DFT results

* underdense amorphous InGaZnO4 of density 5.53 g/cm³, O atom (bonded to 2 Ga; 3.35 Å from the defect) at an O vacancy with one H 4.3 Å away (charge +1; as H on metal; the missing O was bonded to 3 Ga and 1 Zn; the metals nearest to the vacant site are Ga at 2.1 Å, Zn at 2.2 Å, Ga at 2.4 Å, Ga at 2.5 Å and Ga at 3.1 Å): r²SCAN (remark: such values missed their lab check; a learned potential made the glass; the structure isn't a minimum in HSE06) ¹⁷O C_Q 5.08 MHz, asymmetry parameter of the nuclear quadrupole interaction 0.86
* amorphous In-Ga-Zn oxide (In:Ga:Zn = 4:1:1), O atom (bonded to 3 In and 1 Zn at 2.09 to 2.48 Å), defect-free, quenched sample 5: HSE06 on r²SCAN geometries (remark: such values missed their lab check; a learned potential made the glass) ¹⁷O C_Q -3.29 MHz
* amorphous indium-gallium oxide (1:2 In:Ga), O atom (bonded to 3 In and 1 Ga; 2.96 Å from the defect) at an O vacancy holding two H (charge 0; as two H on metals; the missing O was bonded to 2 Ga; nearest metals Ga at 1.7 Å, Ga at 1.9 Å, Ga at 2.6 Å, In at 3.4 Å and In at 3.5 Å): r²SCAN (remark: such values missed their lab check; a learned potential made the glass; includes a lasting rearrangement of the glass) ¹⁷O C_Q 1.54 MHz, asymmetry parameter of the nuclear quadrupole interaction 0.74
* amorphous In-Ga-Zn oxide (In:Ga:Zn = 2:3:1), O atom (bonded to 3 In and 1 Ga; to 2 In and 1 Ga without the defect; 3.76 Å from the defect) at interstitial H (charge -1; as a hydroxyl; nearest metals Ga at 2.3 Å, Zn at 2.5 Å, In at 2.6 Å, Ga at 3.1 Å and In at 3.1 Å): HSE06 on r²SCAN geometries (remark: such values missed their lab check; a learned potential made the glass; metals trap two of the electrons, and in HSE06 such forms are almost never as stable as charge +1; includes a lasting rearrangement of the glass) ¹⁷O C_Q 2.98 MHz
* amorphous gallium-zinc oxide (1:1 Ga:Zn), O atom (bonded to 2 Ga and 1 Zn; 3.10 Å from the defect) at interstitial H (charge +1; as a hydroxyl; nearest metals Ga at 2.3 Å, Ga at 2.3 Å, Zn at 2.4 Å, Ga at 2.7 Å and Zn at 3.0 Å): r²SCAN (remark: such values missed their lab check; a learned potential made the glass; includes a lasting rearrangement of the glass; the sign means little, as η is near 1) ¹⁷O C_Q 4.66 MHz, asymmetry parameter of the nuclear quadrupole interaction 0.96
* amorphous gallium-zinc oxide (1:5 Ga:Zn), O atom (of a hydroxyl; neighbours Zn at 1.99 Å (which has 4 O), Zn at 2.00 Å (5 O), Zn at 2.07 Å (5 O); H at 1.008 Å; 1.01 Å from the defect) at interstitial H (charge +1; as a hydroxyl; nearest metals Zn at 2.4 Å, Zn at 2.5 Å, Zn at 2.5 Å, Zn at 2.6 Å and Zn at 2.8 Å): LAK on r²SCAN geometries (remark: such values missed their lab check; a learned potential made the glass; includes a lasting rearrangement of the glass) ¹⁷O C_Q -4.05 MHz, asymmetry parameter of the nuclear quadrupole interaction 0.28
* amorphous gallium-zinc oxide (1:2 Ga:Zn), O atom (bonded to 1 Ga and 2 Zn at 1.84 to 1.94 Å) (the lower in coupling of 2 such), sample 5, generated by quenching, no defect introduced: HSE06 on r²SCAN geometries (remark: such values missed their lab check; a learned potential made the glass) ¹⁷O C_Q 5.53 MHz
* amorphous In-Zn oxide (In:Zn = 1:5), O atom (bonded to 4 Zn; 3.01 Å from the defect) at interstitial H (charge -1; as H on metal; nearest metals Zn at 1.6 Å, Zn at 1.6 Å, Zn at 2.6 Å, Zn at 2.7 Å and Zn at 2.9 Å): HSE06 on r²SCAN geometries (remark: such values missed their lab check; a learned potential made the glass; the structure isn't a minimum in HSE06; usually not the lowest form at this charge; includes a lasting rearrangement of the glass) ¹⁷O C_Q 3.41 MHz
* a-InGaZnO (In:Ga:Zn = 1:4:1), O atom (bonded to 3 Ga; 2.72 Å from the defect) at interstitial H (charge -1; as H on metal; nearest metals Ga at 1.6 Å, Ga at 1.8 Å, Zn at 2.8 Å, Ga at 3.1 Å and In at 3.2 Å): HSE06 on r²SCAN geometries (remark: such values missed their lab check; a learned potential made the glass; usually not the lowest form at this charge) ¹⁷O C_Q 4.57 MHz
* amorphous In-Ga oxide (In:Ga = 2:1), O atom (bonded to 3 In and 1 Ga; to 3 In without the defect; 3.60 Å from the defect) at an O vacancy holding one H (charge -1; as H on metal; the missing O was bonded to 2 In and 1 Ga; nearest metals Ga at 1.6 Å, In at 1.9 Å, In at 2.4 Å, In at 3.1 Å and Ga at 3.1 Å): LAK on r²SCAN geometries (remark: such values missed their lab check; a learned potential made the glass; metals trap two of the electrons, and in HSE06 such forms are almost never as stable as charge +1) ¹⁷O C_Q 2.11 MHz
* amorphous indium-zinc oxide (2:1 In:Zn), O atom (bonded to 1 In and 2 Zn; to 2 In and 2 Zn without the defect; 2.91 Å from the defect) at an O vacancy (charge +2; the missing O was bonded to 3 In; nearest metals In at 2.0 Å, In at 2.3 Å, Zn at 3.3 Å, In at 3.3 Å and In at 3.6 Å): HSE06 on r²SCAN geometries (remark: such values missed their lab check; a learned potential made the glass; the structure isn't a minimum in HSE06; includes a lasting rearrangement of the glass) ¹⁷O C_Q 4.82 MHz
* a-InGaZnO (In:Ga:Zn = 3:2:1), O atom (bonded to 2 In and 2 Ga at 1.85 to 2.42 Å), sample 6, generated by quenching, no defect introduced: r²SCAN (remark: such values missed their lab check; a learned potential made the glass) ¹⁷O C_Q 3.87 MHz, asymmetry parameter of the nuclear quadrupole interaction 0.49
* a-InGaZnO (In:Ga:Zn = 2:1:3), O atom (bonded to 2 In and 2 Zn at 1.94 to 2.27 Å), sample 4, generated by quenching, no defect introduced: r²SCAN (remark: such values missed their lab check; a learned potential made the glass; the sign means little, as η is near 1) ¹⁷O C_Q -2.52 MHz, asymmetry parameter of the nuclear quadrupole interaction 0.98
* amorphous In-Ga oxide (In:Ga = 1:5), O atom (bonded to 2 In and 1 Ga; 3.29 Å from the defect) at interstitial H (charge +1; as a hydroxyl; nearest metals Ga at 2.3 Å, In at 2.4 Å, Ga at 2.5 Å, In at 2.7 Å and Ga at 2.8 Å): HSE06 on r²SCAN geometries (remark: such values missed their lab check; a learned potential made the glass) ¹⁷O C_Q 5.03 MHz
* amorphous gallium-zinc oxide (5:1 Ga:Zn), O atom (bonded to 3 Ga; 2.99 Å from the defect) (the higher in coupling of 2 such) at interstitial H (charge -1; as H on metal; nearest metals Ga at 1.6 Å, Zn at 1.9 Å, Ga at 3.0 Å, Ga at 3.2 Å and Ga at 3.2 Å): r²SCAN (remark: such values missed their lab check; a learned potential made the glass; usually not the lowest form at this charge) ¹⁷O C_Q 4.53 MHz, asymmetry parameter of the nuclear quadrupole interaction 0.69
* a-InGaZnO (In:Ga:Zn = 2:1:2), O atom (bonded to 2 In and 1 Ga; 3.30 Å from the defect) at an O vacancy (charge +2; the missing O was bonded to 2 In, 1 Ga and 1 Zn; nearest metals Ga at 2.1 Å, Zn at 2.4 Å, In at 2.4 Å, In at 2.7 Å and Ga at 3.0 Å): r²SCAN (remark: such values missed their lab check; a learned potential made the glass; includes a lasting rearrangement of the glass) ¹⁷O C_Q 4.56 MHz, asymmetry parameter of the nuclear quadrupole interaction 0.11
* amorphous In-Ga oxide (In:Ga = 3:1), O atom (bonded to 3 In and 1 Ga at 2.04 to 2.27 Å), defect-free, quenched sample 5: r²SCAN (remark: such values missed their lab check; a learned potential made the glass; the sign means little, as η is near 1) ¹⁷O C_Q 2.11 MHz, asymmetry parameter of the nuclear quadrupole interaction 0.96
* a-InGaZnO (In:Ga:Zn = 5:1:3), O atom (bonded to 2 In and 2 Zn; 3.58 Å from the defect) at interstitial H (charge -1; as a hydroxyl; nearest metals In at 2.5 Å, In at 2.5 Å, Zn at 2.5 Å, In at 2.6 Å and In at 2.7 Å): HSE06 on r²SCAN geometries (remark: such values missed their lab check; a learned potential made the glass; it may ionize in a larger cell; metals trap two of the electrons, and in HSE06 such forms are almost never as stable as charge +1; includes a lasting rearrangement of the glass) ¹⁷O C_Q 3.10 MHz
* amorphous In-Ga-Zn oxide (In:Ga:Zn = 3:1:1), O atom (bonded to 2 In and 1 Zn at 1.84 to 2.04 Å), defect-free, quenched sample 8: HSE06 on r²SCAN geometries (remark: such values missed their lab check; a learned potential made the glass) ¹⁷O C_Q 5.69 MHz
* amorphous indium-zinc oxide (1:3 In:Zn), O atom (bonded to 4 Zn; 2.65 Å from the defect) at an O vacancy with one H 3.9 Å away (charge -1; as H on metal; the missing O was bonded to 1 In and 3 Zn; the metals nearest to the vacant site are Zn at 1.5 Å, Zn at 1.7 Å, Zn at 1.8 Å, Zn at 2.6 Å and Zn at 2.9 Å): r²SCAN (remark: such values missed their lab check; a learned potential made the glass; metals trap two of the electrons, and in HSE06 such forms are almost never as stable as charge +1) ¹⁷O C_Q 4.06 MHz, asymmetry parameter of the nuclear quadrupole interaction 0.41
* amorphous In2O3, O atom (bonded to 4 In; 3.76 Å from the defect) at an O vacancy holding two H (charge +2; as one H on metal and a hydroxyl; the missing O was bonded to 3 In; nearest metals In at 2.2 Å, In at 2.3 Å, In at 2.4 Å, In at 3.2 Å and In at 3.2 Å): LAK on r²SCAN geometries (remark: such values missed their lab check; a learned potential made the glass) ¹⁷O C_Q -1.98 MHz
* a-InGaZnO (In:Ga:Zn = 1:2:1), O atom (bonded to 2 In and 2 Zn; 3.00 Å from the defect) at interstitial H (charge -1; as H on metal; nearest metals In at 1.7 Å, Ga at 1.8 Å, Ga at 2.5 Å, Zn at 3.1 Å and Ga at 3.4 Å): HSE06 on r²SCAN geometries (remark: such values missed their lab check; a learned potential made the glass; usually not the lowest form at this charge; includes a lasting rearrangement of the glass) ¹⁷O C_Q -2.06 MHz
* a-InGaZnO (In:Ga:Zn = 1:3:2), O atom (bonded to 1 In and 2 Ga; to 2 In and 2 Ga without the defect; 2.58 Å from the defect) at an O vacancy (charge +2; the missing O was bonded to 1 In, 2 Ga and 1 Zn; nearest metals In at 2.0 Å, Ga at 2.3 Å, Zn at 2.4 Å, Ga at 2.4 Å and In at 2.7 Å): r²SCAN (remark: such values missed their lab check; a learned potential made the glass; includes a lasting rearrangement of the glass) ¹⁷O C_Q -3.60 MHz, asymmetry parameter of the nuclear quadrupole interaction 0.85
* amorphous Ga-Zn oxide (Ga:Zn = 2:1), O atom (bonded to 2 Ga and 1 Zn; 2.79 Å from the defect) at interstitial H (charge +1; as a hydroxyl; nearest metals Ga at 2.3 Å, Zn at 2.4 Å, Ga at 2.5 Å, Ga at 2.5 Å and Zn at 2.6 Å): LAK on r²SCAN geometries (remark: such values missed their lab check; a learned potential made the glass) ¹⁷O C_Q 4.56 MHz
* amorphous indium-gallium oxide (1:1 In:Ga), O atom (bonded to 3 In and 1 Ga; 2.69 Å from the defect) at interstitial H (charge +1; as a hydroxyl; nearest metals Ga at 2.4 Å, In at 2.6 Å, In at 2.6 Å, In at 2.7 Å and In at 2.9 Å): HSE06 on r²SCAN geometries (remark: such values missed their lab check; a learned potential made the glass) ¹⁷O C_Q -3.30 MHz